According to r2SCAN molecular dynamics, one impact of a neutral 50 eV Ne atom on fluorinated monoclinic HfO2(-111), with 18.3 F per nm² (incident along the normal, on a line that passes 1.14 Å from F 1.0 Å above the top and 1.30 Å from Hf 0.5 Å below the top, slab at 0 K) (remark: one trajectory, not a mean) has a largest recoil energy imparted to any one fluorine atom of the target of 7.31 eV.
According to r2SCAN molecular dynamics, one impact of a neutral 25 eV Ar atom on (101) surface of α-cristobalite (SiO2) with 4.9 F nm⁻² (θ = 0°, impact point 0.1 Å from the uppermost Si atom, impact parameter 0.72 Å to an F at +1.3 Å and 0.10 Å to an Si at −0.1 Å relative to the top, Ts = 0 K) (remark: one trajectory, not a mean) has a largest recoil energy imparted to any one fluorine atom of the target of 11.95 eV.